Calculated properties

Na₃CuI₄ in No. 166 was studied in PBE0+D3(BJ)-ATM, where its calculated min. direct gap equals 4.018 eV. Within vdW-DF, ZnSiBi₂ in No. 123 is found to have a calculated bandgap of 0.00 eV. BiBr in No. 12 (on the lattice of BiI) was studied in HSE06@PBE, where its calculated min. direct gap equals 1.027 eV. chalcopyrite MgSiAs₂ in No. 122 was studied in DFT-PBEsol (remark: doubtful), where its static dielectric constant equals 12.6.